Calculated properties

Calculations on the hydrogen-hydrogen pair (H_{i}–H_{i}) in rhombohedral perovskite LaAlO3 (lowest-energy configuration for each charge state) with HSE06 (remark: rough, as the host's stress is far from linear; not checked against measurements) yield a change in defect formation energy at -1.5% volumetric strain under hydrostatic deformation, charge state 0 of 150 meV, a change in defect formation energy at +1.5% volumetric strain under hydrostatic deformation, charge state 0 of -146 meV, a strain-induced shift in formation energy under +2% in-plane biaxial strain on (001), charge state q = 0 of -187 meV and a formation enthalpy change of the defect in charge state 0 with uniaxial loading along [100] to -1% strain, preferred orientation of -2 meV.
Calculations on the helium–xenon neutral-atom pair in isolation (unrestricted formalism, lowest electronic state obtained) with scalar-relativistic r²SCAN yield an expectation value of the total spin-squared operator S² at r = 0.1 Å of 0.78, an expectation value of the total spin-squared operator S² at r = 0.125 Å of 2.00, an expectation value of the total spin-squared operator S² at r = 0.15 Å of 2.00, an expectation value of the total spin-squared operator S² at r = 0.2 Å of 0.26, an expectation value of the total spin-squared operator S² at r = 0.25 Å of 0.00 and an expectation value of the total spin-squared operator S² at r = 0.3 Å of 0.00.
With r2SCAN, we obtain for an O atom (bonded to 1 Ga and 2 Zn; 3.03 Å from the defect) at interstitial H (charge +1; as a hydroxyl; nearest metals Zn at 2.4 Å, Zn at 2.6 Å, Zn at 2.9 Å, In at 2.9 Å and In at 3.4 Å) in amorphous phase of In-Ga-Zn-O with 1:1:2 cation stoichiometry (remark: not checked against measurements; a learned potential made the glass; without the cell's charged background, about 0.2 eV higher per unit of positive charge; with the core hole its sign may differ) an initial-state contribution to the O 1s binding energy shift from the average over O atoms in the defect-free film of -0.01 eV and an initial-state O 1s core-level binding energy shift relative to the same atom in the defect-free structure of 0.10 eV.
With LDA on r²SCAN+rVV10 geometries, we obtain for a (Sc_Al)₂ complex at the 180° domain wall lying in the (11-20) plane of wurtzite AlN (armchair inversion domain boundary, charge state 0, defect pair at (0.333, 0.667, 0) and (-0.333, 0.333, -0.5) in the nonpolar parent cell, wall area 107 Å² per pair) (remark: not checked against measurements) an E_bind (defect–wall, positive when attractive) of 0.133 eV and an absolute value of the defect energy difference between the two domains of 0.000 eV.
Calculations on the reaction C5H7O2* + H2 → Hacac + H* at a full inhibitor layer of acetylacetone (enol) (bound by Hacac + OH* → C5H7O2* + H2O; 2.8 per nm²) on Cu2O(100) with a bridging OH density of 5.6 nm⁻², as a model of the native oxide on Cu (A = 1.43 nm² per cell) with optB88-vdW//r²SCAN+rVV10 (remark: r2SCAN+rVV10 missed its lab check on layers' densities and losses; a higher saddle may lie on the way) yield an Ea from the adsorbed state of 1.04 eV and an apparent activation energy relative to the separated reactants of 0.98 eV.
Calculations on missing O atom with 2 H atoms added, near the boundary of amorphous Al2O3 on amorphous InGaZnO4 (5.1 Å into the a-Al2O3 from interface 2) with r2SCAN (remark: one site in one model; shallow levels aren't counted; the passivant doesn't stay bonded at the defect; includes a wider rearrangement of the stack) yield a stable charge state q for any EF in the a-InGaZnO4 gap of 4 e.
Calculations on the band of the antisymmetric deformation of SiH3 bonded to Ge (2 modes per cell) at the reacting site after the step SiH3CH3(g) → SiH3* + CH3* (at neighbouring atoms of two dimers in one row (bare Ge and bare Ge)) on otherwise H-covered Si(001)-2×1 (2.4 nm² cell) with rev-vdW-DF2 (remark: not checked against measurements; the product may have lower forms) yield a surface-normal component of the infrared intensity per cell of 3.1 km/mol.
With PBEsol on rescaled r²SCAN geometries, we obtain for a free-standing 1.01 nm diameter [100] nanowire of Mo in Im-3m (16 atoms per repeat) (remark: not checked against measurements) an energy per atom relative to the bulk crystal at 0 K of 1.273 eV atom⁻¹ and an effective surface energy γ_eff at 0 K (excess energy per nominal area) of 3.32 J m⁻².
With ωB97M-V/SMD//B3LYP-D4, we obtain for the aqueous cleavage of the Si-N bond of SiF3-NHSiH3 (a cluster model of silicon nitride) by H2F3⁻ (3 further explicit waters, etchant at 1 mol/L, associative path) (remark: this method missed its lab check) an electronic energy of adduct INT3 minus the sum of the electronic energies of the isolated reactants of -146.9 kJ/mol, a TS4 electronic energy for the H-transfer step referenced to the reactants at infinite separation of -117.0 kJ/mol, a ΔE(INT4, adduct) vs. separated reactants of -131.0 kJ/mol, an electronic energy of the 5th TS (Si-N bond breaks) minus the sum of the electronic energies of the isolated reactants of -92.1 kJ/mol and an electronic energy of the product complex relative to the isolated reactants of -131.0 kJ/mol.
Calculations on the gas-phase dissociation Ge(NH2)4 → Ge(NH2)3 + NH2 with r²SCAN-D4//ωB97X-D3(BJ) (remark: not checked against measurements) yield a BDE(0 K) of 3.46 eV.
Calculations on the gas-phase reaction P(OSiMe3)3 → P(OSiMe3)2 + OSiMe3 with ωB97M-V//PBE0-D3(BJ) (remark: not checked against measurements) yield a BDE_298 of 459.4 kJ/mol, a free energy change ΔG for the reaction at 298 K, 1 bar of 396 kJ/mol, a free energy change ΔG for the reaction at 500 K, 1 bar of 350 kJ/mol and a free energy change ΔG for the reaction at 700 K, 1 bar of 305 kJ/mol.
With PBEsol, we obtain for a lone molybdenum atom on copper (111) carrying 25% of a monolayer of sulfur (remark: not checked against measurements; the added element's arrangement is assumed) an adatom migration barrier for hopping in the most favorable direction of 1.645 eV.
With RPBE-D3//r²SCAN+rVV10, we obtain for MeOH adsorbed on bare Si0.5Ge0.5(100), with buckled dimers (p(2×2)) (coverage 0.82 per nm², intact) (remark: the same calculation in r2SCAN+rVV10 missed its lab check; one random arrangement of the alloy) an adsorption energy (negative if bound) of -0.77 eV.
Calculations on In migration by the vacancy mechanism in wurtzite ZnO in P63mc (path: the lowest for long-range travel within one plane, on Zn's site, paired with a vacancy of Zn, charge -1) with PBEsol (remark: a rival form or path lies close; not checked against measurements) yield a ΔVm (> 0 if the migration barrier rises under compression) of 1.6 Å^3, a strain derivative of the migration barrier for biaxial strain in the (001) plane (tensile positive) of 34 meV/%, a (∂Em/∂ε)_min over orientations, uniaxial stress along [100], tension positive of 5 meV/% and an upper limit over orientations of the slope of hopping barrier versus tensile strain, uniaxial loading along [100] of 12 meV/%.
With r²SCAN+rVV10, we obtain for the reaction MoCl5 → MoCl4* + Cl* at a full inhibitor layer of aniline (bound by aniline + OH* → C6H6N* + H2O; 2.3 per nm²), less one molecule per cell, on hydroxylated ZrO2(-111) in the monoclinic phase, with 4.5 bridging OH/nm² (A = 1.33 nm² per cell) a d(Mo–O) of the reacting pair at the TS of 1.93 Å, a d(Cl–Zr) of the reacting pair at the TS of 2.60 Å and a d(Mo–Cl) of the reacting pair at the TS of 3.37 Å.
With ωB97M-V//PBE0-D3(BJ), we obtain for the gas-phase reaction Ti2F8 → 2 TiF4 (remark: not checked against measurements) a dissociation enthalpy ΔH_diss at 298 K of 33.1 kJ/mol.
Calculations on the etch reaction LaF3(s) + 2 CH3OH(g) → LaF(OCH3)2(g) + 2 HF(g) of bulk LaF3 crystal in P-3c1 with ωB97M-V//r²SCAN+rVV10 (remark: only r2SCAN+rVV10 has a lab check's verdict) yield a net reaction energy per atom removed of 6.02 eV.
Calculations on As on Al's site in zinc-blende AlAs in F-43m (charge 0, atom: As with 4 As at 2.59 to 2.61 Å, part of the defect) with PBEsol ΔSCF on r²SCAN geometries (remark: such values missed their lab check) yield an As 3d binding energy shift with respect to the pristine bulk of 0.91 eV.
With LAK + a wind-force scattering model, we obtain for the jump of one solute Mg atom into a neighboring Nb vacancy in Nb in Im-3m (2.86 Å jump with fractional vector 0.5, 0.5, 0.5) (remark: the same calculation in r2SCAN missed its lab check; its sign is often wrong in transition metals) a wind effective charge–resistivity product K for current along the hop direction (negative if the atom is pushed with the electrons) of 53 micro-ohm cm.
Calculations on the ninth intermediate in the aqueous cleavage of the Si-N bond of Si(NH2)3-NHSi(OH)3 (a cluster model of silicon nitride) by water (helped by H3PO4) (3 further explicit waters, etchant at 1 mol/L, associative path; at this point: adduct) with B3LYP-D4/C-PCM yield a r(Si–N_leaving) of 2.022 Å, a length of the new Si-O bond of 1.679 Å and a new bond–leaving group bond angle of 91 deg.
With TASK on r²SCAN geometries, we obtain for tin-doped germanium (Fd-3m) with a substitutional dopant concentration of 2.0×10²⁰ cm⁻³ (0.463 at.%) (periodically repeated neutral dopants, lattice constants fixed at the undoped r2SCAN values, no SOC, L-point conduction band edge) (remark: not checked against measurements) a CB velocity ratio (doped/undoped, corrected for zone folding, at the EF expected for 1 e⁻ per dopant) of 1, a Bloch character of the unfolded conduction band at the filling level for one electron per dopant atom of 99 %, a Sn character of the conduction band at the Fermi level corresponding to one electron per dopant of 0.3 % and a conduction-band character from the original atom on the dopant site before substitution, at the one-electron-per-dopant Fermi level of 0.5 %.
With PBEsol on HSE06 geometries, we obtain for an O vacancy (charge +2; 1.2 Å into the amorphous SiO2 from the interface at the Ga face (0001) of GaN; nearest its centre are Ga at 2.3 Å, O at 2.4 Å and Si at 2.9 Å) in a stack of SiO2/GaN (polar faces) (remark: atoms' shifts narrowly missed their lab check; one small model of the interface; atoms move off their sites) a change in initial-state Ga 2p binding energy caused by the defect at one atom 2.3 Å from its centre of 1.90 eV, a change in initial-state O 1s binding energy caused by the defect at one atom 2.4 Å from its centre of 1.69 eV, a change in initial-state Si 2p binding energy caused by the defect at one atom 2.9 Å from its centre of 1.86 eV, a change in initial-state N 1s binding energy caused by the defect at one atom 3.0 Å from its centre of 1.05 eV, a change in initial-state O 1s binding energy caused by the defect at one atom 3.0 Å from its centre of 1.61 eV and a change in initial-state O 1s binding energy caused by the defect at one atom 3.1 Å from its centre of 0.68 eV.
With r²SCAN+rVV10, we obtain for the reaction Zn-O + HF → Zn-F + H-O of one molecule with one Zn-O bond in InGaZnO4 with an amorphous structure (site: one bond selected for low TS energy, length: 2.05 Å, attacked Zn neighbours: 4 O, leaving O neighbours: 2 Ga + 2 Zn, angles to the bond at O: 99°, 113°, 126°) (remark: a learned potential made the glass) a theoretical supercell bandgap at the Γ point prior to insertion of the molecule of 1.43 eV.
With transition-state theory on RPBE//r²SCAN+rVV10, we obtain for the etch step (*O)3SiF + H2O(g) + H2O(g) → (*O)2SiF(OH) + *OH + H2O(g) (H2O breaking the Si-O back bond, with a second H2O as the proton's relay) on amorphous SiO2 with a surface OH density of 4.1 nm⁻² (reacting Si: initial d(Si-F) = 1.58 Å, d(Si-O) = 1.60, 1.61, 1.63 Å, 1.61 Å bond broken, 1.45 nm² supercell) (remark: r2SCAN+rVV10 missed its lab check on barriers; a higher saddle may lie on the way; one patch of a glass that a learned potential made; one site of one small amorphous model; other bonds change too; the reference surface relaxed to a lower form; the surface is metastable, as it has a lower form) a log10 of the rate constant in s⁻¹ for passage from the adsorbed state through the TS at 25 °C of -4.3, a log10 of the rate constant in s⁻¹ for passage from the adsorbed state through the TS at 250 °C of 1.6 and a log10 of the rate constant in s⁻¹ for passage from the adsorbed state through the TS at 600 °C of 4.6.